PbZnTe2 (R-3m) was studied in PET-MAD-S 1.6 (machine-learned potential), where its enthalpy of formation equals -0.36 eV atom⁻¹.
TiNbAlC (P-3m1) (ordered P-3m1 structure with 17% unlike-atom pairs) was studied in PET-MAD-S 1.6 (machine-learned potential), where its enthalpy of formation equals -0.74 eV atom⁻¹.
Within MACE-MPA-0 (machine-learned potential), AuCd-type MoPt is found to have an enthalpy of formation of -0.33 eV atom⁻¹.
Within SevenNet-0 (machine-learned potential), HfTaN2 (P4/mmm) is found to have an enthalpy of formation of -1.35 eV atom⁻¹.
In5AlP6 (Pm) was studied in PET-OMat-S (machine-learned potential), where its enthalpy of formation equals -0.29 eV atom⁻¹.
TiPdAgAl (F-43m) was studied in DFT-PBE (remark: doubtful: it includes the strain energy of another functional's geometry), where its enthalpy of formation equals -0.29 eV atom⁻¹.
In3P2Sb (Imm2) was studied in DFT-PBEsol, where its enthalpy of formation equals -0.15 eV atom⁻¹.
ordered Hg0.5Cd0.5Te (P-4m2) was studied in DFT-PBE, where its enthalpy of formation equals -0.31 eV atom⁻¹.